the study of doping limits (r2SCAN, against HSE06's band edges) run on SrCu2GeSe4 [P3121] finished: p-type doping limit relative to the valence band maximum = -0.10 eV, CBM energy minus n-type Fermi-level pinning energy = 0.95 eV
the study of doping limits (r2SCAN, against HSE06's band edges) run on Y3BiO6 [Ia-3] finished: p-type doping limit relative to the valence band maximum = 0.25 eV, CBM energy minus n-type Fermi-level pinning energy = 1.70 eV
the study of doping limits (r2SCAN, against HSE06's band edges) run on SnTa2O6 [C2/c] finished: p-type doping limit relative to the valence band maximum = 0.73 eV, CBM energy minus n-type Fermi-level pinning energy = 0.85 eV
the study of doping limits (r2SCAN, against HSE06's band edges) run on monoclinic InAlSeS [#15] finished: p-type doping limit relative to the valence band maximum = 0.70 eV
the study of doping limits (r2SCAN, against HSE06's band edges) run on Si6O11S2 [C2] finished: p-type doping limit relative to the valence band maximum = -1.10 eV
the study of doping limits (r2SCAN+rVV10, against HSE06's band edges) run on cubic In3AlAs4 [#215] finished: p-type doping limit relative to the valence band maximum = -0.38 eV, CBM energy minus n-type Fermi-level pinning energy = -0.76 eV
the study of doping limits (r2SCAN, against HSE06's band edges) run on cubic BaZrO3 [Pm-3m] finished: p-type doping limit relative to the valence band maximum = 0.88 eV
the study of doping limits (r2SCAN+rVV10, against HSE06's band edges) run on rock-salt ScN [#225] finished: p-type doping limit relative to the valence band maximum = -0.52 eV, CBM energy minus n-type Fermi-level pinning energy = -2.58 eV
the study of doping limits (r2SCAN, against HSE06's band edges) run on Hg2Ta2O7 [Fd-3m] finished: p-type doping limit relative to the valence band maximum = 1.64 eV, CBM energy minus n-type Fermi-level pinning energy = -0.64 eV
the study of doping limits (r2SCAN+rVV10, against HSE06's band edges) run on tetragonal LiCu4Mg9BeGa5Te20 [#82] finished: p-type doping limit relative to the valence band maximum = 0.62 eV, CBM energy minus n-type Fermi-level pinning energy = 0.99 eV, minimum of the electron and hole doping limits = 0.62 eV
the study of doping limits (r2SCAN, against HSE06's band edges) run on orthorhombic ThZr2N4 [#62] finished: p-type doping limit relative to the valence band maximum = 0.52 eV, CBM energy minus n-type Fermi-level pinning energy = -0.34 eV
the study of doping limits (r2SCAN, against HSE06's band edges) run on orthorhombic Cd2ZnBeSe4 [#31] finished: p-type doping limit relative to the valence band maximum = -0.46 eV, CBM energy minus n-type Fermi-level pinning energy = -0.14 eV, larger of the doping-limit offsets EC − E_lim(n) and E_lim(p) − EV = -0.14 eV